Calculated properties

Ta3Si (P42/n), dilute Cr solute
functional: r2SCAN meta-GGA
solution energy of Cr on the Si site: 1.31 eV
enthalpy of solution of Cr substituting for Si at the solubility limit: 1.31 eV
volume change per Cr atom substituting for Si: 1.1 Å³
binding energy E_bind of the Cr–vacancy pair (Cr on the Si sublattice): 0.29 eV